Simulation summary

With r2SCAN+rVV10, we obtain for a free-standing HfO$_{2}$ slab (parent phase: antipolar orthorhombic Pbca, orientation: (100), cation layers: 6) (hkl for a 10.0 × 5.2 × 5.0 Å cell, ε$_{biax}$ = -3%, bare) (remark: not checked against measurements; it may have no barrier to the lower form; only metastable) a mean QTAIM charge of the cations in cation plane 1 from the surface with the higher vacuum level of 2.58 e, a mean QTAIM charge of the cations in cation plane 2 from the surface with the higher vacuum level of 2.64 e, a mean QTAIM charge of the cations in cation plane 3 from the surface with the higher vacuum level of 2.64 e, a mean QTAIM charge of the cations in cation plane 4 from the surface with the higher vacuum level of 2.65 e, a mean QTAIM charge of the cations in cation plane 5 from the surface with the higher vacuum level of 2.64 e and a mean QTAIM charge of the cations in cation plane 6 from the surface with the higher vacuum level of 2.58 e.